DFT results

With r²SCAN, we obtain for an O atom (bonded to 2 Ga and 1 Zn; 2.83 Å from the defect) at interstitial H (charge -1; as H on metal; nearest metals In at 1.8 Å, Ga at 2.8 Å, In at 3.1 Å, In at 3.1 Å and Zn at 3.2 Å) in low-density amorphous InGaZnO4 (4.75 g/cm³) (remark: not checked against measurements; a learned potential made the glass; usually not the lowest form at this charge; without the cell's charged background, about 0.2 eV higher per unit of positive charge; with the core hole its sign may differ) an O 1s XPS binding energy shift (initial-state approximation) referenced to the mean of all O sites in the defect-free film of 0.02 eV and an initial-state oxygen 1s core-electron binding energy minus that of the same atom without the defect of -0.15 eV.